Computed values

Calculations on monoclinic calcium disulfide (CaS2) (C2/c) with GGA-PBEsol yield a theoretical direct band gap of 1.062 eV.
Calculations on Ag2SiSe3 (Cmc21) with HSE yield a theoretical direct band gap of 1.821 eV.
Experiment gives CdS (wurtzite, P63mc) a band gap of 2.5 eV (bulk). With QSGW, we obtain for rock-salt cadmium sulphide a theoretical direct band gap of 3.011 eV.
With LDA (VWN), we obtain for rhombohedral CdZnIn4O8 (R3m) a theoretical direct band gap of 0.390 eV.
With DFT-LDA, we obtain for cubic KSrAs (F-43m) (in the unit cell of KSrP) a theoretical direct band gap of 1.356 eV.
Calculations on tetragonal Be2SSe (P-4m2) (pressure: 8 GPa) with HSE12s yield a theoretical direct band gap of 3.427 eV.
With evGW@r²SCAN, we obtain for tetragonal AuAlSe2 (I-42d) (in the unit cell of AgAlSe2) a theoretical direct band gap of 1.198 eV.
With GGA-PBEsol, we obtain for hexagonal K2TiH6 (P-62m) a theoretical direct band gap of 3.117 eV.
Measurements on Bi2Te3 (R-3m) find a smallest direct gap of 0.18 eV. Calculations on rhombohedral bismuth telluride (Bi2Te3) (R-3c) with rev-vdW-DF2 yield a theoretical direct band gap of 0.648 eV.
With SCAN0, we obtain for rhombohedral MgIn2SnO6 (R3) (uniaxially strained by +0.5% along [1-100]) a theoretical direct band gap of 4.555 eV.
With HSE, we obtain for wurtzite SiGe a theoretical direct band gap of 1.154 eV.
With HSE, we obtain for tetragonal NaCd2GaO4 (I-42m) a theoretical direct band gap of 2.482 eV and a hole effective mass m_h* harmonically averaged over directions of 0.849 m₀.
Calculations on rhombohedral Te2Se (R3m) ((0001)-plane biaxial strain: -1.2%) with mTASK yield a theoretical direct band gap of 1.170 eV.
With DD-r²SCANH, we obtain for tetragonal FrInO2 (I-42d) a theoretical direct band gap of 4.288 eV.
With TASK, we obtain for rhombohedral InGa4P2As3 (R3m) ((0001)-plane biaxial strain: -1.2%) a theoretical direct band gap of 1.686 eV.
With HSE, we obtain for monoclinic Cs2PbBr4 (C2/m) ((010)-plane biaxial strain: +2%) a theoretical direct band gap of 3.983 eV.